DFT results

A V$_{\mathrm{C}}$-H$_{\mathrm{i}}$ pair in diamond (carbon) (charge 0, spin 3/2, about C3v symmetry, nucleus: C with 1 H at 1.12 Å and 3 C at 1.52 Å, 2.73 Å from the atom with the most spin) was studied in hybrid DFT (HSE06) (remark: a state with opposed spins is lower; not HSE06's ground state), where its principal ¹³C hyperfine value (smallest in size) equals 24.0 MHz, its principal ¹³C hyperfine value (middle in size) equals 24.0 MHz, its principal ¹³C hyperfine value (largest in size) equals 43.6 MHz and its core-polarization part of the isotropic ¹³C hyperfine coupling equals -6.53 MHz.
Within r²SCAN+rVV10, the reaction benzotriazole → C6H4N3* + H* (by C-H scission) on bare Ru(0001) (1.01 nm² cell) (remark: this method missed its lab check on barriers) is found to have an activation barrier (from the adsorbed state) of 0.91 eV and a transition-state energy (relative to the separated reactants) of -2.23 eV.
MoCl3 adsorbed on Si-terminated tetragonal MoSi2(112) was studied in RPBE//rev-vdW-DF2 (remark: the same calculation in rev-vdW-DF2 missed its lab check on binding energies; some starts fell apart, so it may be short-lived), where its harmonic free energy of adsorption at 10 Pa (200 °C) equals -2.01 eV, its harmonic free energy of adsorption at 10 Pa (300 °C) equals -1.72 eV and its harmonic free energy of adsorption at 10 Pa (400 °C) equals -1.44 eV.
Ag$_{\mathrm{Al}}$ in zinc-blende aluminium arsenide [F$\bar{4}$3m, #216] was studied in hybrid DFT (HSE06) (remark: may be too deep; less sure for a partly filled d or f shell), where its transition level above valence band (0/-1) equals 0.76 eV, its transition level below conduction band (0/-1) equals 1.33 eV, its transition level above valence band (-1/-2) equals 1.10 eV and its transition level below conduction band (-1/-2) equals 0.98 eV.
Within transition-state theory on rev-vdW-DF2//r²SCAN+rVV10, the reaction [C4H10O3P]* + Mo(cht)(CO)3 → [C4H10O3P]Mo(cht)(CO)2* + CO (Mo(cht)(CO)3 = tricarbonyl(cycloheptatriene)molybdenum) at a full inhibitor layer of butylphosphonic acid (bound by BuPO3H2 + OH* → PC4H10O3* + H2O; 5.4 per nm²), less one molecule per cell, on a-Al$_2$O$_3$ (7.2 OH/nm²) (1.11 nm² periodic slab, gas held at 10 Pa) (remark: not checked against measurements; an unconfirmed saddle; one patch of a glass that a learned potential made; the reference layer relaxed to a lower form; the slab has a lower form; with estimated vibrations) is found to have a Arrhenius activation energy of the reaction from the adsorbed state (250 °C) of 2.27 eV, a log10 of the rate constant of the reaction from the adsorbed state in s⁻¹ (250 °C) of -10.0, a log10 of the reverse rate constant in s⁻¹ (250 °C) of 11.7 and a log10 of the reaction probability per collision (250 °C) of -22.7.
An In atom (neighbours O at 2.01, 2.14 and 2.23 Å; nearest metal Zn at 2.61 Å; 2.96 Å from the defect) with the most spin in its sphere at an O vacancy holding one H (charge 0; as H on metal; the missing O was bonded to 3 In and 1 Ga; nearest metals Ga at 1.9 Å, In at 2.6 Å, In at 2.6 Å, In at 3.2 Å and Ga at 3.2 Å) in amorphous InGaZnO4 of low density (5.53 g/cm³) was studied in LAK on r²SCAN geometries (remark: not checked against measurements; a learned potential made the glass; the isotropic part lacks core polarization; this form is never the stable one in HSE06), where its isotropic ¹¹⁵In hyperfine coupling equals 4634 MHz, its principal ¹¹⁵In hyperfine value (smallest in size) equals 4526 MHz, its principal ¹¹⁵In hyperfine value (middle in size) equals 4533 MHz and its principal ¹¹⁵In hyperfine value (largest in size) equals 4843 MHz.
Within r²SCAN on r²SCAN+rVV10 geometries, intact adsorbed benzotriazole on pristine C54 TiSi$_2$(001) (adsorbate coverage of 0.64 per nm²) (remark: the thin slab distorts; the surface is metastable, as it has a lower form) is found to have a work function with the adsorbate of 3.51 eV.
Within DD-RSH-CAM, Au$_{\mathrm{Zn}}$ in cubic zinc(II) selenide (remark: a charge may not be stable; this method missed its lab check on levels) is found to have a zero phonon line (electron capture at charge 0) of 2.06 eV, a relaxation energy (electron capture at charge 0) of 0.24 eV, a mean phonon energy (electron capture at charge 0) of 25 meV, a lower bound on the Huang Rhys factor (electron capture at charge 0) of 9.6, a classical barrier to nonradiative capture (electron capture at charge 0) of 3.51 eV and an emission peak if radiative (electron capture at charge 0) of 1.83 eV.